DFT results

According to PBEsol+D3(BJ), orthorhombic CdSeSn in Cmme, No. 67 (remark: doubtful: it includes the strain energy of another functional's geometry) has an E$_{form}$ of -0.18 eV/atom.
At the DFT-PBEsol level, tetragonal Al$_4$FeMn in P4/mmm, No. 123 shows a volume of 12.7 Å3/atom.
At the DFT-r2SCAN level, ZrRu2Si2 in I4/mmm shows a DOS near E$_F$ (about ±0.4 eV) of 0.388 states/eV per atom.
At the DFT-PBEsol level, monoclinic AgCuGa$_2$Se$_2$Te$_2$ in C2, No. 5 shows an E$_{form}$ of -0.31 eV/atom.